When a sheet of NbWS2Se2 in Cm (1 layer) is calculated with PBE+D3(BJ), the mean distance to the nearest neighbour is 2.463 Å, the height between the outermost atoms is 3.282 Å, the lattice constant a is 3.303 Å and the lattice constant b is 5.730 Å. We ran GGA-PBE on a (112̄0)-oriented surface of hexagonal molybdenum phosphide (slab thickness = 6.5 Å) and found that its mean distance to the nearest neighbour is 2.412 Å, its distance between the film's outermost nuclei is 5.117 Å and its shortest distance between two atoms is 2.377 Å. We ran GGA-PBEsol on a (112̄0)-oriented surface of ordered Mg₀.₂₅Cd₀.₂₅Zn₀.₅O in P3m1 (slab thickness = 5.0 Å) and found that its mean distance to the nearest neighbour is 1.930 Å, its distance between the film's outermost nuclei is 3.706 Å and its shortest distance between two atoms is 1.850 Å. We ran GGA-PBEsol on a (110)-oriented surface of nickel disilicide in Fm3̄m (slab thickness = 9.5 Å) and found that its mean distance to the nearest neighbour is 2.302 Å, its distance between the film's outermost nuclei is 7.697 Å and its shortest distance between two atoms is 2.262 Å. When a (010)-oriented surface of ordered Hf₀.₅Zr₀.₅Si in Pmc2₁ (slab thickness = 5.3 Å) is calculated with GGA-PBE, the mean distance to the nearest neighbour is 2.567 Å, the distance between the film's outermost nuclei is 4.223 Å and the shortest distance between two atoms is 2.424 Å. When the (110) surface of stishovite (SiO2) in P42/mnm (12.0 Å film) is calculated with GGA-PBE, the mean distance to the nearest neighbour is 1.739 Å, the distance between the film's outermost nuclei is 11.44 Å and the shortest distance between two atoms is 1.678 Å. When the (110) surface of KInS2 in I-42d (10.1 Å film) is calculated with GGA-PBEsol, the mean distance to the nearest neighbour is 2.581 Å, the distance between the film's outermost nuclei is 8.704 Å and the shortest distance between two atoms is 2.314 Å. When the (100) surface of Al3PAs2 in I-4m2 (4.0 Å film) is calculated with GGA-PBEsol, the mean distance to the nearest neighbour is 2.357 Å, the distance between the film's outermost nuclei is 2.634 Å and the shortest distance between two atoms is 2.295 Å. When a (001)-oriented surface of magnesium oxide (slab thickness = 12.6 Å) is calculated with GGA-PBEsol, the mean distance to the nearest neighbour is 2.099 Å, the distance between the film's outermost nuclei is 10.58 Å and the shortest distance between two atoms is 2.088 Å. We ran PBE+D3(BJ) on a free-standing 2D crystal of tetradymite-type Bi₂Se₂Te (layer count 2) and found that its mean distance to the nearest neighbour is 2.945 Å, its height between the outermost atoms is 16.98 Å and its mean spacing of the layers is 9.694 Å. When a (001)-oriented surface of palladium diantimonide in C2/c (slab thickness = 9.0 Å) is calculated with GGA-PBEsol, the mean distance to the nearest neighbour is 2.615 Å, the distance between the film's outermost nuclei is 7.391 Å and the shortest distance between two atoms is 2.544 Å. When a (100)-oriented surface of AgCuAs₂S₂ in Pmn2₁ (slab thickness = 3.8 Å) is calculated with GGA-PBEsol, the mean distance to the nearest neighbour is 2.252 Å, the distance between the film's outermost nuclei is 2.505 Å and the shortest distance between two atoms is 2.181 Å. When the (11-20) surface of wurtzite AlN in P63mc (9.4 Å film) is calculated with GGA-PBE, the mean distance to the nearest neighbour is 1.852 Å, the distance between the film's outermost nuclei is 7.803 Å and the shortest distance between two atoms is 1.796 Å. When a (112̄0)-oriented surface of lead metaantimonate in P3̄1m (slab thickness = 10.8 Å) is calculated with GGA-PBE, the mean distance to the nearest neighbour is 2.036 Å, the distance between the film's outermost nuclei is 10.37 Å and the shortest distance between two atoms is 1.894 Å. We ran r²SCAN on a (010)-oriented surface of La-Au compound LaAu in Cmcm (slab thickness = 22.7 Å) and found that its mean distance to the nearest neighbour is 3.146 Å, its distance between the film's outermost nuclei is 20.34 Å and its shortest distance between two atoms is 3.088 Å. We ran GGA-PBEsol on a (010)-oriented surface of ordered Rb₀.₅K₀.₅CuO₂ in Amm2 (slab thickness = 9.4 Å) and found that its mean distance to the nearest neighbour is 2.023 Å, its distance between the film's outermost nuclei is 7.324 Å and its shortest distance between two atoms is 1.817 Å.